Computed values

According to HISS, N on O's site with added H near the interface of amorphous HfO2 on amorphous In2O3 (2.3 Å into the amorphous In2O3 from interface 1) (remark: one site in one model; the glass itself may hold the carrier; the passivant doesn't stay bonded at the defect; includes a wider rearrangement of the stack; its depth differs with its charge; the same calculation in HSE06 missed its lab check) has an E_t − E_v (+6/0), a-In2O3 of 2.34 eV.